Computed values

According to r2SCAN+rVV10, Nd<sub>4</sub>S<sub>3</sub>Br<sub>6</sub> in C2/c, no. 15 has an isochoric specific heat capacity (298 K) of 0.269 kJ/(kg K).

According to r2SCAN+rVV10, CaSb4Te7 in P-3m1 has an isochoric specific heat capacity (298 K) of 0.206 kJ/(kg K).

At the r2SCAN level, bismuth magnesium titanate in R3, no. 146 shows an isochoric specific heat capacity (298 K) of 0.341 kJ/(kg K).

At the r2SCAN level, Sn<sub>2</sub>RuNiNb<sub>2</sub> in I-42d, no. 122 shows an isochoric specific heat capacity (298 K) of 0.240 kJ/(kg K).